[vdW-DF] Si1 Sn1 Zn5 (P4/mmm): formation energy per atom = 0.16 eV/atom
[DFT (PBEsol)] Mn2B (I4/mcm): formation energy per atom = -0.50 eV/atom [experimental value: formation enthalpy -91.6 kJ/mol (tetragonal, 298 K)]
[r2SCAN meta-GGA] Zr5Ir (Cmmm): formation energy per atom = -0.25 eV/atom
[MACE-MPA-0 (machine-learned potential)] Br1 Cl1 H2 O2 Pb1 Sr1 (Cm): formation energy per atom = -1.74 eV/atom